First-principles data

With PBEsol, we obtain for the band of the rock of CH3 bonded to Si (the highest in wavenumber of 3 such; 3 modes per cell) at the reacting site before the step O-SiMe3* + ZnEt2 → O-ZnEt* + SiMe3Et (earlier: SiMe3(NMe2) binds at O-H and loses NMe2 as HNMe2) on α-cristobalite SiO2(101) surface with 4.9 single silanol groups per nm² (slab model with a cell area of 1.6 nm²) (remark: not checked against measurements; rough, from few k-points) an IIR per cell (in-plane, x + y) of 370 km/mol.
Calculations on the band of the symmetric As-H stretch of AsH2 bonded to Ge (mixed with the Si-H stretch of SiH bonded to three Si; one mode per cell) at the reacting site after the step AsH3(g) → AsH2* + H* (at two bonded surface atoms (bare Ge and bare Ge)) on (110)-oriented silicon with hydrogen surface termination outside the reaction site (slab model with a cell area of 1.3 nm²) with rev-vdW-DF2 (remark: not checked against measurements; the product may have lower forms) yield an infrared intensity I⊥ (per cell, field perpendicular to the surface plane) of 1.4 km/mol.